First-principles data

crystal  space group  functional  remark  net magnetic moment [μB/atom]
Cd3SeS2I4  Pm  HSE06  -  0.00
Ba3Ni2O4(PO4)2  P-3m1  r2SCAN+U  the magnetic order is undecided  0.02
Sr2CuMnO5  P4_2/mmc  r2SCAN  -  0.00
K2WTcO6  P4/mmm  HSE06  -  0.00
Co2P  Fm-3m  r2SCAN+rVV10  -  0.00
SrSe·2H2O  P4mm  r2SCAN+rVV10  -  0.00
B2S2O9  C2  r2SCAN  -  0.00
(H3O)KSO4  P2_1/c  r2SCAN+rVV10  -  0.00
K2Tl8Se5  I422  r2SCAN+rVV10  -  0.00
patronite VS4  C2/c  r2SCAN  -  0.00
Bi(OH)F2  P21/m  r2SCAN+rVV10  -  0.00
1T-TiBr2  -  rev-vdW-DF2  -  0.00
CoSc2CrO6  R3  PBE  -  0.30
AlSCl  Pmn2_1  r2SCAN+rVV10  -  0.00
HgTe  P2/c  r2SCAN+rVV10  -  0.00
Pd3Cu4Be8  I4/mmm  r2SCAN  -  0.00
Na2Al2O(BO3)2  P312  r2SCAN  -  0.00
Sc4Hf3O12  R3  r2SCAN  -  0.00
β-LiAsSe2  -  rev-vdW-DF2  -  0.00
K2HfS3  C2/c  r2SCAN  -  0.00
CaFe4P4  P4/mmm  r2SCAN+rVV10  -  0.00
PtSnTe  Pca2_1  r2SCAN  -  0.00
Cs2TlCrCl6  Fm-3m  PBE  -  0.00
RbScCl2F2  P4/mmm  r2SCAN  -  0.00